Calculated properties

formula & space group & system & functional & density of states within about 0.4 eV of the Fermi energy [states/eV per atom] \\
\hline
Ti3Ta2NbRu6 & P4mm, tetragonal & point defect V_{Ta} (q = 0) (next to 8 Ru, 4 Ta and 2 Ti), cell size N_atoms = 24 & TM & 0.405 \\